ω-titanium, +1.5% uniaxial strain along [0001] | PET-MAD-S 1.6 (machine-learned potential) | lowest optical phonon frequency at Γ (imaginary shown as negative) 132.9 cm⁻¹
AgZn2GaSe4 [#121] | PET-OMat-S+D3(BJ) (machine-learned potential) | lowest optical phonon frequency at Γ (imaginary shown as negative) 36.95 cm⁻¹
Zn2CdSe2Te [#36] | PET-MAD-S 1.6 (machine-learned potential) | lowest optical phonon frequency at Γ (imaginary shown as negative) 40.71 cm⁻¹
CaPdGa2Si [#107] | PBEsol | lowest optical phonon frequency at Γ (imaginary shown as negative) 117.4 cm⁻¹
Ba2LaTaO6 [#148], +0.8% uniaxial strain along [1-100] | r2SCAN (remark: doubtful: the cells may differ in a second way, such as a distortion that only some of them made, so their differences needn't come from the stated change) | lowest optical phonon frequency at Γ (imaginary shown as negative) 63.77 cm⁻¹
Ba2Cu2In [#71] | PBEsol | lowest optical phonon frequency at Γ (imaginary shown as negative) 68.42 cm⁻¹
AuNCO [#63] | PBEsol | lowest optical phonon frequency at Γ (imaginary shown as negative) 21.10 cm⁻¹ | ε∞ (isotropic average) 5.454 | long-wavelength index of refraction (isotropic average) 2.335
K2Na2OSe [P4mm] | PBEsol | lowest optical phonon frequency at Γ (imaginary shown as negative) -41.07 cm⁻¹ | ε∞ (isotropic average) 3.804 | long-wavelength index of refraction (isotropic average) 1.950 | birefringence (ne − no) -0.001